First-principles data

r2SCAN gives a Ba2Rh(100) slab (#136) (d_slab = 10.7 Å) a surface energy per unit area of 0.41 J/m2.
HSE06 gives ordered Ba0.5Sr0.5RuTeO6 (#5) a volume of 14.7 Å³/atom.
LDA gives Ba2SiSeS4 (#8) (remark: doubtful: it includes the strain energy of another functional's geometry) an alloy formation enthalpy from the Cm parent compounds Ba2SiSe5 and Ba2SiS5 of 4.624 meV/atom.
HISS gives the (010) surface of In2S3 (P21/m) (13.6 Å film) an E_vac − E_VBM of 6.94 eV.
PBEsol gives AuGaS2 (#9) a speed of sound (shear waves, polycrystal) of 1.631 km/s and a Debye temperature (elastic) of 196.1 K.
r2SCAN predicts that a La3Pd2CuIn3(10-10) slab (#189) (d_slab = 6.6 Å) has a ⟨dNN⟩ of 2.886 angstrom, a vertical distance between the film's topmost and bottommost nuclei of 5.154 angstrom and a shortest nearest-neighbor distance of 2.747 angstrom.
r2SCAN predicts that ordered Mg0.5Zn0.5In2SiN4 (#38) has an electron effective mass m* of 0.19 m_e.
r2SCAN gives a substitutional Bi impurity at the Sn site (site 3 of 7) in Sn7Ge3Si4 (#8) (1 out of 21) a lattice parameter a of 7.433 angstrom, a length of lattice vector b of 4.286 angstrom, a c of 24.93 angstrom, an average nearest-neighbor distance at the 4-coordinate dopant site of 2.833 angstrom and a relative change in volume per atom of 0.873 %.
LDA predicts that an isolated sheet of CdGeBr4 (#12) (2-layer slab) has an E_vac − E_VBM of 6.65 eV.
r2SCAN predicts that a substitutional Te impurity at the Br site (site 1 of 2) in Cs4AuBr3 (#65) (1 out of 12) (remark: doubtful: two programs disagree under PBEsol) has a highest spin magnetic moment among all atomic sites of 0.795 μB.
PBEsol gives SrV3O7 (Pmmn) a highest spin magnetic moment among all atomic sites of 0.736 μB.
PBEsol predicts that a (001)-oriented film of InSn2 (thickness of about 7 Å, with substitution of the outermost Sn by Pb) has a ⟨dNN⟩ of 3.270 angstrom, a separation of the outermost nuclei along the surface normal of 4.906 angstrom and a distance from a substituent to the closest unsubstituted atom of the slab of 3.371 angstrom.